Simulation summary

According to LAK on r2SCAN geometries, a Zn atom (neighbours O at 1.93, 1.98, 2.02 and 2.11 Å; nearest metal Ga at 2.75 Å; 2.3 Å from the defect) at interstitial H (charge +1; as a hydroxyl; nearest metals Zn at 2.3 Å, Zn at 2.6 Å, In at 2.7 Å, Ga at 2.7 Å and Zn at 2.7 Å) in amorphous InGaZnO4 (cooled at 270 K/ps) (remark: such values missed their lab check; a learned potential made the glass) has a ⁶⁷Zn quadrupole coupling C_Q (eQV_zz/h) of 21.7 MHz and an electric field gradient asymmetry parameter of 0.67.

According to HSE06 on r2SCAN geometries, a Zn atom (bonded to 4 O; 3.70 Å from the defect) at an O vacancy with one H 2.8 Å away (charge -1; as H on metal; the missing O was bonded to 2 Ga and 1 Zn; the metals nearest to the vacant site are Ga at 1.5 Å, Zn at 1.9 Å, Ga at 2.1 Å, Zn at 3.3 Å and Ga at 3.4 Å) in a-Ga-Zn-O (cation ratio Ga:Zn = 1:1) (remark: such values missed their lab check; a learned potential made the glass; metals trap two of the electrons) has a ⁶⁷Zn quadrupole coupling C_Q (eQV_zz/h) of 24.4 MHz.

At the r²SCAN level, a Zn atom (bonded to 5 O at 2.01 to 2.30 Å) in amorphous In-Zn oxide (In:Zn = 1:3) (defect-free, quenched sample 6) (remark: such values missed their lab check; a learned potential made the glass) shows a ⁶⁷Zn quadrupole coupling C_Q (eQV_zz/h) of -14.3 MHz and an electric field gradient asymmetry parameter of 0.84.

At the LAK on r2SCAN geometries level, a Zn atom (bonded to 4 O; 3.65 Å from the defect) (the higher in coupling of 2 such) at an O vacancy (charge 0; the missing O was bonded to 1 In and 2 Zn; nearest metals Zn at 1.4 Å, Zn at 1.7 Å, In at 1.9 Å, Zn at 3.4 Å and Zn at 3.5 Å) in a-In-Zn-O (cation ratio In:Zn = 1:1) (remark: such values missed their lab check; a learned potential made the glass) shows a ⁶⁷Zn quadrupole coupling C_Q (eQV_zz/h) of 25.7 MHz.